DFT results

At the r²SCAN level, tungsten trioxide (Pbcm, no. 57) shows a lattice thermal conductivity along the most conductive direction at 300 K (BTE, r2SCAN) of 10.16 W/(m·K).
At the r2SCAN+rVV10 level, Tl2SrSb4Si4O20 (P-31m) (temperature: 300) shows a lattice thermal conductivity along the most conductive direction at 300 K (BTE, r2SCAN) of 11.72 W/(m·K), an isotropic average of the lattice thermal conductivity tensor at 300 K without isotopic disorder (phonon Boltzmann equation, r2SCAN meta-GGA) of 8.25 W/(m·K), a four-phonon (4ph) share of scattering among the phonons responsible for heat transport at 300 K from the Peierls–Boltzmann equation in r2SCAN of 9.0 %, a phonon mean free path at 50% cumulative lattice thermal conductivity at 300 K (BTE, r2SCAN) of 18.1 nm, a r2SCAN phonon thermal conductivity in the a direction at 300 K from Boltzmann transport theory of 11.72 W/(m·K) and a component of the lattice thermal conductivity tensor along b at 300 K (DFT-r2SCAN, BTE) of 11.72 W/(m·K).
According to r²SCAN, Bi2P3N7 (P-421m) (temperature: 300) has a lattice thermal conductivity along the most conductive direction at 300 K (BTE, r2SCAN) of 4.15 W/(m·K), an isotropic average of the lattice thermal conductivity tensor at 300 K without isotopic disorder (phonon Boltzmann equation, r2SCAN meta-GGA) of 3.62 W/(m·K), a four-phonon (4ph) share of scattering among the phonons responsible for heat transport at 300 K from the Peierls–Boltzmann equation in r2SCAN of 8.8 %, a phonon mean free path at 50% cumulative lattice thermal conductivity at 300 K (BTE, r2SCAN) of 6.1 nm, a r2SCAN phonon thermal conductivity in the a direction at 300 K from Boltzmann transport theory of 4.15 W/(m·K) and a component of the lattice thermal conductivity tensor along b at 300 K (DFT-r2SCAN, BTE) of 4.15 W/(m·K).
According to r²SCAN, Sr3Bi4O9 (Cc, no. 9) (temperature: 300) has a lattice thermal conductivity along the most conductive direction at 300 K (BTE, r2SCAN) of 1.06 W/(m·K), an isotropic average of the lattice thermal conductivity tensor at 300 K without isotopic disorder (phonon Boltzmann equation, r2SCAN meta-GGA) of 0.95 W/(m·K), a four-phonon (4ph) share of scattering among the phonons responsible for heat transport at 300 K from the Peierls–Boltzmann equation in r2SCAN of 20.8 %, a phonon mean free path at 50% cumulative lattice thermal conductivity at 300 K (BTE, r2SCAN) of 5.3 nm, a r2SCAN phonon thermal conductivity in the a direction at 300 K from Boltzmann transport theory of 1.06 W/(m·K) and a component of the lattice thermal conductivity tensor along b at 300 K (DFT-r2SCAN, BTE) of 0.93 W/(m·K).
According to r2SCAN+rVV10, CdZn(CN2)2 (I212121, no. 24) (temperature: 300) has a lattice thermal conductivity along the most conductive direction at 300 K (BTE, r2SCAN) of 2.98 W/(m·K), an isotropic average of the lattice thermal conductivity tensor at 300 K without isotopic disorder (phonon Boltzmann equation, r2SCAN meta-GGA) of 1.95 W/(m·K), a four-phonon (4ph) share of scattering among the phonons responsible for heat transport at 300 K from the Peierls–Boltzmann equation in r2SCAN of 47.1 %, a phonon mean free path at 50% cumulative lattice thermal conductivity at 300 K (BTE, r2SCAN) of 15.3 nm, a r2SCAN phonon thermal conductivity in the a direction at 300 K from Boltzmann transport theory of 1.46 W/(m·K) and a component of the lattice thermal conductivity tensor along b at 300 K (DFT-r2SCAN, BTE) of 1.40 W/(m·K).
According to r²SCAN, open-framework silicon (Si24) (Cmcm, no. 63) has a lattice thermal conductivity along the most conductive direction at 300 K (BTE, r2SCAN) of 92.00 W/(m·K).
According to r²SCAN, MgB12C2 (Imma) (temperature: 300) has a lattice thermal conductivity along the most conductive direction at 300 K (BTE, r2SCAN) of 47.89 W/(m·K), an isotropic average of the lattice thermal conductivity tensor at 300 K without isotopic disorder (phonon Boltzmann equation, r2SCAN meta-GGA) of 47.22 W/(m·K), a four-phonon (4ph) share of scattering among the phonons responsible for heat transport at 300 K from the Peierls–Boltzmann equation in r2SCAN of 4.0 %, a phonon mean free path at 50% cumulative lattice thermal conductivity at 300 K (BTE, r2SCAN) of 118.4 nm, a r2SCAN phonon thermal conductivity in the a direction at 300 K from Boltzmann transport theory of 47.89 W/(m·K) and a component of the lattice thermal conductivity tensor along b at 300 K (DFT-r2SCAN, BTE) of 27.06 W/(m·K).
According to r²SCAN, RbBaSr3MgSbTe4 (P4/nmm, no. 129) (temperature: 300) has a lattice thermal conductivity along the most conductive direction at 300 K (BTE, r2SCAN) of 4.02 W/(m·K), an isotropic average of the lattice thermal conductivity tensor at 300 K without isotopic disorder (phonon Boltzmann equation, r2SCAN meta-GGA) of 3.11 W/(m·K), a four-phonon (4ph) share of scattering among the phonons responsible for heat transport at 300 K from the Peierls–Boltzmann equation in r2SCAN of 13.3 %, a phonon mean free path at 50% cumulative lattice thermal conductivity at 300 K (BTE, r2SCAN) of 23.1 nm, a r2SCAN phonon thermal conductivity in the a direction at 300 K from Boltzmann transport theory of 4.02 W/(m·K) and a component of the lattice thermal conductivity tensor along b at 300 K (DFT-r2SCAN, BTE) of 4.02 W/(m·K).
At the r2SCAN+rVV10 level, PtGaSe3 (P-3m1, no. 164) (temperature: 300) shows a lattice thermal conductivity along the most conductive direction at 300 K (BTE, r2SCAN) of 34.65 W/(m·K), an isotropic average of the lattice thermal conductivity tensor at 300 K without isotopic disorder (phonon Boltzmann equation, r2SCAN meta-GGA) of 24.58 W/(m·K), a four-phonon (4ph) share of scattering among the phonons responsible for heat transport at 300 K from the Peierls–Boltzmann equation in r2SCAN of 5.9 %, a phonon mean free path at 50% cumulative lattice thermal conductivity at 300 K (BTE, r2SCAN) of 94.3 nm, a r2SCAN phonon thermal conductivity in the a direction at 300 K from Boltzmann transport theory of 34.65 W/(m·K) and a component of the lattice thermal conductivity tensor along b at 300 K (DFT-r2SCAN, BTE) of 34.65 W/(m·K).
At the r²SCAN level, Pt2TiO6 (P42/mnm, no. 136) shows a lattice thermal conductivity along the most conductive direction at 300 K (BTE, r2SCAN) of 32.72 W/(m·K).
According to r²SCAN, iridium diphosphide (P21/c, no. 14) has a lattice thermal conductivity along the most conductive direction at 300 K (BTE, r2SCAN) of 56.25 W/(m·K) and a lattice thermal conductivity enhancement on isotopic purification at 300 K (r2SCAN) of 0.7 %.
At the r²SCAN level, CsMgH3 (R-3m, no. 166) (temperature: 300) shows a lattice thermal conductivity along the most conductive direction at 300 K (BTE, r2SCAN) of 4.67 W/(m·K), an isotropic average of the lattice thermal conductivity tensor at 300 K without isotopic disorder (phonon Boltzmann equation, r2SCAN meta-GGA) of 4.72 W/(m·K), a four-phonon (4ph) share of scattering among the phonons responsible for heat transport at 300 K from the Peierls–Boltzmann equation in r2SCAN of 9.0 %, a phonon mean free path at 50% cumulative lattice thermal conductivity at 300 K (BTE, r2SCAN) of 81.9 nm, a r2SCAN phonon thermal conductivity in the a direction at 300 K from Boltzmann transport theory of 4.67 W/(m·K) and a component of the lattice thermal conductivity tensor along b at 300 K (DFT-r2SCAN, BTE) of 4.67 W/(m·K).
At the r²SCAN level, zinc antimonite (P42/mbc, no. 135) (temperature: 300) shows a lattice thermal conductivity along the most conductive direction at 300 K (BTE, r2SCAN) of 2.67 W/(m·K), an isotropic average of the lattice thermal conductivity tensor at 300 K without isotopic disorder (phonon Boltzmann equation, r2SCAN meta-GGA) of 1.92 W/(m·K), a four-phonon (4ph) share of scattering among the phonons responsible for heat transport at 300 K from the Peierls–Boltzmann equation in r2SCAN of 27.4 %, a phonon mean free path at 50% cumulative lattice thermal conductivity at 300 K (BTE, r2SCAN) of 5.3 nm, a r2SCAN phonon thermal conductivity in the a direction at 300 K from Boltzmann transport theory of 1.51 W/(m·K) and a component of the lattice thermal conductivity tensor along b at 300 K (DFT-r2SCAN, BTE) of 1.51 W/(m·K).
According to r²SCAN, Be6SiO8 (Cmc21, no. 36) has a lattice thermal conductivity along the most conductive direction at 300 K (BTE, r2SCAN) of 124.29 W/(m·K).
According to r2SCAN+rVV10, Tm2TeS2 (Immm, no. 71) (temperature: 300) has a lattice thermal conductivity along the most conductive direction at 300 K (BTE, r2SCAN) of 5.64 W/(m·K), an isotropic average of the lattice thermal conductivity tensor at 300 K without isotopic disorder (phonon Boltzmann equation, r2SCAN meta-GGA) of 4.41 W/(m·K), a four-phonon contribution to the total scattering rate of heat-carrying phonons at 300 K (dispersion-corrected r2SCAN) of 25 %, a phonon mean free path at 50% cumulative lattice thermal conductivity at 300 K (BTE, r2SCAN) of 20.4 nm, a r2SCAN phonon thermal conductivity in the a direction at 300 K from Boltzmann transport theory of 5.64 W/(m·K) and a component of the lattice thermal conductivity tensor along b at 300 K (DFT-r2SCAN, BTE) of 4.87 W/(m·K).
At the r2SCAN+rVV10 level, ordered WTe0.5S1.5 (R3m, no. 160) (temperature: 300) shows a lattice thermal conductivity along the most conductive direction at 300 K (BTE, r2SCAN) of 41.41 W/(m·K), an isotropic average of the lattice thermal conductivity tensor at 300 K without isotopic disorder (phonon Boltzmann equation, r2SCAN meta-GGA) of 29.96 W/(m·K), a four-phonon (4ph) share of scattering among the phonons responsible for heat transport at 300 K from the Peierls–Boltzmann equation in r2SCAN of 1.8 %, a phonon mean free path at 50% cumulative lattice thermal conductivity at 300 K (BTE, r2SCAN) of 167.0 nm, a r2SCAN phonon thermal conductivity in the a direction at 300 K from Boltzmann transport theory of 41.41 W/(m·K) and a component of the lattice thermal conductivity tensor along b at 300 K (DFT-r2SCAN, BTE) of 41.41 W/(m·K).
According to r2SCAN+rVV10, BSCl (P63mc, no. 186) (temperature: 300, grain: 20) has a lattice thermal conductivity along the most conductive direction at 300 K (BTE, r2SCAN) of 48.47 W/(m·K), an isotropic average of the lattice thermal conductivity tensor at 300 K without isotopic disorder (phonon Boltzmann equation, r2SCAN meta-GGA) of 36.41 W/(m·K), a four-phonon (4ph) share of scattering among the phonons responsible for heat transport at 300 K from the Peierls–Boltzmann equation in r2SCAN of 8.0 %, a phonon mean free path at 50% cumulative lattice thermal conductivity at 300 K (BTE, r2SCAN) of 37.8 nm, a r2SCAN phonon thermal conductivity in the a direction at 300 K from Boltzmann transport theory of 48.47 W/(m·K) and a component of the lattice thermal conductivity tensor along b at 300 K (DFT-r2SCAN, BTE) of 48.47 W/(m·K).
At the r²SCAN level, KBaYWO6 (F-43m, no. 216) (temperature: 300) shows a lattice thermal conductivity along the most conductive direction at 300 K (BTE, r2SCAN) of 3.65 W/(m·K), an isotropic average of the lattice thermal conductivity tensor at 300 K without isotopic disorder (phonon Boltzmann equation, r2SCAN meta-GGA) of 3.66 W/(m·K), a four-phonon (4ph) share of scattering among the phonons responsible for heat transport at 300 K from the Peierls–Boltzmann equation in r2SCAN of 19.2 %, a phonon mean free path at 50% cumulative lattice thermal conductivity at 300 K (BTE, r2SCAN) of 9.6 nm, a r2SCAN phonon thermal conductivity in the a direction at 300 K from Boltzmann transport theory of 3.65 W/(m·K) and a component of the lattice thermal conductivity tensor along b at 300 K (DFT-r2SCAN, BTE) of 3.65 W/(m·K).
At the r²SCAN level, Ga3VO7 (R3m, no. 160) shows a lattice thermal conductivity along the most conductive direction at 300 K (BTE, r2SCAN) of 4.24 W/(m·K).
According to r2SCAN+rVV10, Ba4SnP4 (P-43n, no. 218) (temperature: 300) has a lattice thermal conductivity along the most conductive direction at 300 K (BTE, r2SCAN) of 1.55 W/(m·K), an isotropic average of the lattice thermal conductivity tensor at 300 K without isotopic disorder (phonon Boltzmann equation, r2SCAN meta-GGA) of 1.56 W/(m·K), a four-phonon (4ph) share of scattering among the phonons responsible for heat transport at 300 K from the Peierls–Boltzmann equation in r2SCAN of 5.6 %, a phonon mean free path at 50% cumulative lattice thermal conductivity at 300 K (BTE, r2SCAN) of 121.2 nm, a r2SCAN phonon thermal conductivity in the a direction at 300 K from Boltzmann transport theory of 1.55 W/(m·K) and a component of the lattice thermal conductivity tensor along b at 300 K (DFT-r2SCAN, BTE) of 1.55 W/(m·K).
At the r²SCAN level, K2AuAl3Te6 (C2/c, no. 15) shows a lattice thermal conductivity along the most conductive direction at 300 K (BTE, r2SCAN) of 0.47 W/(m·K).
According to r2SCAN+rVV10, Sr2PrY2As4Br (R-3m, no. 166) (temperature: 300) has a lattice thermal conductivity along the most conductive direction at 300 K (BTE, r2SCAN) of 5.74 W/(m·K), an isotropic average of the lattice thermal conductivity tensor at 300 K without isotopic disorder (phonon Boltzmann equation, r2SCAN meta-GGA) of 4.69 W/(m·K), a four-phonon (4ph) share of scattering among the phonons responsible for heat transport at 300 K from the Peierls–Boltzmann equation in r2SCAN of 15.2 %, a phonon mean free path at 50% cumulative lattice thermal conductivity at 300 K (BTE, r2SCAN) of 20.0 nm, a r2SCAN phonon thermal conductivity in the a direction at 300 K from Boltzmann transport theory of 5.74 W/(m·K) and a component of the lattice thermal conductivity tensor along b at 300 K (DFT-r2SCAN, BTE) of 5.74 W/(m·K).
At the r²SCAN level, La2Si2As2P3H (P21, no. 4) shows a lattice thermal conductivity along the most conductive direction at 300 K (BTE, r2SCAN) of 6.29 W/(m·K).
According to r²SCAN, BC2As (I-42d) (temperature: 300, grain: 20) has a lattice thermal conductivity along the most conductive direction at 300 K (BTE, r2SCAN) of 185.83 W/(m·K), an isotropic average of the lattice thermal conductivity tensor at 300 K without isotopic disorder (phonon Boltzmann equation, r2SCAN meta-GGA) of 187.26 W/(m·K), a four-phonon (4ph) share of scattering among the phonons responsible for heat transport at 300 K from the Peierls–Boltzmann equation in r2SCAN of 1.0 %, a phonon mean free path at 50% cumulative lattice thermal conductivity at 300 K (BTE, r2SCAN) of 559.4 nm, a r2SCAN phonon thermal conductivity in the a direction at 300 K from Boltzmann transport theory of 185.83 W/(m·K) and a component of the lattice thermal conductivity tensor along b at 300 K (DFT-r2SCAN, BTE) of 185.83 W/(m·K).
According to r²SCAN, CaSiTeO6 (P312, no. 149) (temperature: 300) has a lattice thermal conductivity along the most conductive direction at 300 K (BTE, r2SCAN) of 17.13 W/(m·K), an isotropic average of the lattice thermal conductivity tensor at 300 K without isotopic disorder (phonon Boltzmann equation, r2SCAN meta-GGA) of 13.74 W/(m·K), a four-phonon (4ph) share of scattering among the phonons responsible for heat transport at 300 K from the Peierls–Boltzmann equation in r2SCAN of 3.1 %, a phonon mean free path at 50% cumulative lattice thermal conductivity at 300 K (BTE, r2SCAN) of 46.1 nm, a r2SCAN phonon thermal conductivity in the a direction at 300 K from Boltzmann transport theory of 17.13 W/(m·K) and a component of the lattice thermal conductivity tensor along b at 300 K (DFT-r2SCAN, BTE) of 17.13 W/(m·K).
According to r²SCAN, Pd3SnO8 (P21/c, no. 14) has a lattice thermal conductivity along the most conductive direction at 300 K (BTE, r2SCAN) of 35.42 W/(m·K).
According to r2SCAN+rVV10, SnMo2O8 (P21/c, no. 14) (temperature: 300) has a lattice thermal conductivity along the most conductive direction at 300 K (BTE, r2SCAN) of 8.87 W/(m·K), an isotropic average of the lattice thermal conductivity tensor at 300 K without isotopic disorder (phonon Boltzmann equation, r2SCAN meta-GGA) of 5.87 W/(m·K), a four-phonon (4ph) share of scattering among the phonons responsible for heat transport at 300 K from the Peierls–Boltzmann equation in r2SCAN of 6.0 %, a phonon mean free path at 50% cumulative lattice thermal conductivity at 300 K (BTE, r2SCAN) of 33.9 nm, a r2SCAN phonon thermal conductivity in the a direction at 300 K from Boltzmann transport theory of 1.56 W/(m·K) and a component of the lattice thermal conductivity tensor along b at 300 K (DFT-r2SCAN, BTE) of 7.05 W/(m·K).
According to r2SCAN+rVV10, Ba3SnS (Pnma, no. 62) (temperature: 300) has a lattice thermal conductivity along the most conductive direction at 300 K (BTE, r2SCAN) of 1.03 W/(m·K), an isotropic average of the lattice thermal conductivity tensor at 300 K without isotopic disorder (phonon Boltzmann equation, r2SCAN meta-GGA) of 0.90 W/(m·K), a four-phonon (4ph) share of scattering among the phonons responsible for heat transport at 300 K from the Peierls–Boltzmann equation in r2SCAN of 13.4 %, a phonon mean free path at 50% cumulative lattice thermal conductivity at 300 K (BTE, r2SCAN) of 17.7 nm, a r2SCAN phonon thermal conductivity in the a direction at 300 K from Boltzmann transport theory of 1.03 W/(m·K) and a component of the lattice thermal conductivity tensor along b at 300 K (DFT-r2SCAN, BTE) of 0.85 W/(m·K).
At the r²SCAN level, Be4SiAs2Se3 (I-4m2, no. 119) (temperature: 300, grain: 20) shows a lattice thermal conductivity along the most conductive direction at 300 K (BTE, r2SCAN) of 88.01 W/(m·K), an isotropic average of the lattice thermal conductivity tensor at 300 K without isotopic disorder (phonon Boltzmann equation, r2SCAN meta-GGA) of 116.97 W/(m·K), a four-phonon (4ph) share of scattering among the phonons responsible for heat transport at 300 K from the Peierls–Boltzmann equation in r2SCAN of 8.0 %, a phonon mean free path at 50% cumulative lattice thermal conductivity at 300 K (BTE, r2SCAN) of 141.2 nm, a r2SCAN phonon thermal conductivity in the a direction at 300 K from Boltzmann transport theory of 88.01 W/(m·K) and a component of the lattice thermal conductivity tensor along b at 300 K (DFT-r2SCAN, BTE) of 88.01 W/(m·K).
According to r2SCAN+rVV10, AgAuSiSe3 (Cc) has a lattice thermal conductivity along the most conductive direction at 300 K (BTE, r2SCAN) of 0.58 W/(m·K).
At the r2SCAN+rVV10 level, SrPb4Se5 (I4/m, no. 87) (temperature: 300) shows a lattice thermal conductivity along the most conductive direction at 300 K (BTE, r2SCAN) of 1.44 W/(m·K), an isotropic average of the lattice thermal conductivity tensor at 300 K without isotopic disorder (phonon Boltzmann equation, r2SCAN meta-GGA) of 1.27 W/(m·K), a four-phonon (4ph) share of scattering among the phonons responsible for heat transport at 300 K from the Peierls–Boltzmann equation in r2SCAN of 11.6 %, a phonon mean free path at 50% cumulative lattice thermal conductivity at 300 K (BTE, r2SCAN) of 20.5 nm, a r2SCAN phonon thermal conductivity in the a direction at 300 K from Boltzmann transport theory of 1.18 W/(m·K) and a component of the lattice thermal conductivity tensor along b at 300 K (DFT-r2SCAN, BTE) of 1.18 W/(m·K).
According to r2SCAN+rVV10, Sn3TeSe2 (Pnma) (temperature: 300) has a lattice thermal conductivity along the most conductive direction at 300 K (BTE, r2SCAN) of 1.92 W/(m·K), an isotropic average of the lattice thermal conductivity tensor at 300 K without isotopic disorder (phonon Boltzmann equation, r2SCAN meta-GGA) of 1.11 W/(m·K), a four-phonon (4ph) share of scattering among the phonons responsible for heat transport at 300 K from the Peierls–Boltzmann equation in r2SCAN of 15.1 %, a phonon mean free path at 50% cumulative lattice thermal conductivity at 300 K (BTE, r2SCAN) of 13.5 nm, a r2SCAN phonon thermal conductivity in the a direction at 300 K from Boltzmann transport theory of 0.60 W/(m·K) and a component of the lattice thermal conductivity tensor along b at 300 K (DFT-r2SCAN, BTE) of 1.92 W/(m·K).